Calculated properties

[a mean-field microkinetic model on optB88-vdW//rev-vdW-DF2 (worse than guessing on published processes)] ABC-type thermal Rh ALD on Rh(111) (A: Rh(acac)(CO)2, B: HI, C: H2), doses: 10 Pa for 2 s then 100 Pa for 10 s then 100 Pa for 10 s, with 5 s purges, acac: acetylacetonate (remark: this model missed its lab check; the model has no sink for the precursor's carbon, so any that stays limits growth; saturation is unsure, as dense layers rebuild the surface; unlimited, CVD-like growth from an endless supply of gas, with solid C favoured): net Rh growth per cycle (300 °C) = 26 atoms/nm², net Rh growth per cycle (400 °C) = 520 atoms/nm²